DFT results

formula & method & remark & shortest distance to an Ta atom at the transition state of the lowest-barrier hop [Å] & adatom z coordinate at the saddle point of the easiest hop, with the clean surface's topmost atom at z = 0 [Å] & QTAIM (Bader) charge at the saddle point of the lowest-barrier hop [e] & abs(μ_spin) on the adatom (Hirshfeld, easiest-hop saddle) [Bohr magnetons] \\
\hline
isolated B adatom on clean Ta-terminated θ-TaN(0001) & rev-vdW-DF2 & - & 2.13 & 1.43 & -0.95 & 0.00 \\
single molybdenum adatom on Ta(110) whose surface layer is a quarter Pt & r2SCAN+rVV10 & the added element's arrangement is assumed & 2.40 & 1.86 & -0.29 & 1.34 \\